crystal, system, functional, remark, lattice thermal conductivity at 300 K with defect scattering from force-constant changes only [W/m-K]
4H-SiC, "Si-site vanadium, 4H, site Si_k, q = -1, 2S = 2, n_def = 1 × 10²⁰ cm⁻³, no phonon-carrier scattering, directional avg.", PBEsol (partly with r²SCAN force constants) + T-matrix and Boltzmann transport, "the same calculation in r2SCAN missed its lab check on dopants that give free carriers; the defect's scattering is probably a little low; leaves out scattering by the defect's spin or reorientation; from a small supercell, whose images affect the defect strongly; sensitive to a small gap between the defect's levels", 244